GGA-PBEsol predicts that the (110) surface of B2 RuTi (Pm-3m) (6.5 Å film) has a near-Fermi-level density of states (DOS, window half-width ≈ 0.2 eV) of 0.738 states/eV per atom.
WC predicts that the (110) surface of rock-salt BaO (Fm-3m) (6.0 Å film) (remark: doubtful: it includes the strain energy of another functional's geometry) has a surface energy per unit area of 1.03 J/m².
GGA-PBE gives the (100) C54 TiSi$_2$ surface (Fddd) (film 4.8 angstroms in thickness) a ⟨d$_{NN}$⟩ of 2.465 Å, a z$_{max}$ − z$_{min}$ of the slab's atomic positions of 3.472 Å and a closest atom–atom distance of 2.442 Å.
Experiment gives bulk Zr3Al (Pm-3m) a band gap of 0 eV (a metal, no gap). r²SCAN predicts that the (0001) surface of Zr3Al (P63/mmc) (5.0 Å film) has a computed band gap E$_g$ of 0.00 eV.
MACE-MPA-0 (machine-learned potential) gives Ba2SnO4 (Pbam) an E$_f$ of -2.35 eV atom⁻¹.
Experiment gives PbSe (Fm-3m) an electron affinity of 4.2 eV. HSE06@PBE gives a sheet of PbSe (Cmcm) (1 layer) (remark: doubtful: the k-points may have missed a band edge, or a crossing of bands) an electron affinity (EA) of 2.97 eV.
PET-MAD-S 1.6+D3(BJ) (machine-learned potential) gives Mg2Cd2S2TeSe (Pm) an average volume per atom of 26.7 A^3/atom.
r²SCAN gives VMnCrAlO6 (R3) a largest atomic spin magnetic moment of 3.779 Bohr magnetons.
PET-MAD-S 1.6 (machine-learned potential) gives a neutral native Se interstitial (Se$_{i}$) in ordered CuGa$_{0.5}$Al$_{0.5}$Se$_2$ (I$\bar{4}$) (supercell size: 40 atoms, reference: pure elements) an E$_{form}$ of 2.17 eV.
PET-OMAD-S (machine-learned potential) gives Ta$_2$NbGe$_6$ (C222) (remark: without LO-TO splitting) a maximum zone-center phonon frequency (no LO-TO splitting) of 255 cm^-1.
PBE+D3(BJ) gives CdZnAsPS$_6$ (P1) an average volume per atom of 21.0 A^3/atom.
GGA-PBE predicts that the (010) surface of M-type LuTaO4 (C2/c) (16.3 Å film) has an ionisation energy of 7.16 eV.
r²SCAN predicts that the (100) Mg$_2$ZnO$_3$ surface (P2$_1$/m) (film 5.1 angstroms in thickness) has an electron affinity (EA) of 5.19 eV.
LDA predicts that an ultrathin sheet of Mn$_2$SbPSe$_6$ (R3) (2-layer) has a near-Fermi-level density of states (DOS, window half-width ≈ 0.2 eV) of 0.506 states/eV per atom, a spin polarization around the Fermi energy of 46.68 % and a largest atomic spin magnetic moment of 3.745 Bohr magnetons.
GGA-PBEsol gives the (11$\bar{2}$0) CoCu surface (P$\bar{6}$m2) (film 8.6 angstroms in thickness) a vacuum work function of 4.57 eV.
GGA-PBE gives the (11$\bar{2}$0) ordered Cd$_{0.5}$Zn$_{0.5}$Te surface (P3m1) (film 6.6 angstroms in thickness) an electron affinity (EA) of 3.43 eV.